Computed values

| Compound | Space group | Case | Functional | Remark | Result | measured |
|---|---|---|---|---|---|---|
| scheelite-type rubidium perrhenate | - | (0 0 1) slab | DFT (r2SCAN) | - | surface energy 0.2 J/m² | - |
| ordered Ba0.5Sr0.5O2 | #12 | - | r2SCAN+rVV10 | - | net moment 0.0 μB per atom | - |
| Lu3GeNb3WO16 | P1 | - | r2SCANh | - | volume 12 Å³ per atom | - |
| Sn2GeS6 | #162 | - | r2SCAN+rVV10 | - | shear modulus 23 GPa; Young's modulus 57 GPa | - |
| ordered SrGa0.5Al0.5 | #160 | - | r2SCAN+rVV10 | - | density 3.22 g/cm³; cohesive energy 3.04 eV/atom | - |
| Ir2SrSi2 | #139 | neutral vacant strontium site | r2SCAN with the RPA's correction | - | energy of a vacancy of Sr with the RPA's correction 3.66 eV | - |
| CuMnS2 | Pnma | - | DFT (r2SCAN) | - | bulk modulus 74 GPa | - |
| gallium nitride (GaN) | #129 | (0 0 1) slab | r2SCAN+rVV10 | a learned potential puts a cut that couldn't be used 0.05 J/m² lower; the crystal distorts in a learned potential | semilocal electron affinity 5.06 eV; semilocal ionisation energy 6.28 eV | GaN (P63mc): ionisation energy 7.5 eV (p-type; sum of electron affinity and band gap); GaN (wurtzite, P63mc): electron affinity 4.1 eV (298 K) |
| HfSn2O6 | Pmma | - | hybrid DFT (HSE06) | - | energy of formation -2.3 eV per atom | - |
| TiYSb | #129 | - | r2SCAN+rVV10 | - | energy of formation -0.9 eV per atom | - |
| Pb5La8Sb | #82 | - | r2SCAN+rVV10 | 38% if the elements aren't told apart | share of the equilibrium shape on its main form of face 11 % | - |
| K4Rb6Cs4Si4Te3F24 | #166 | - | hybrid DFT (HSE06) | - | calculated band gap 3.0 eV | - |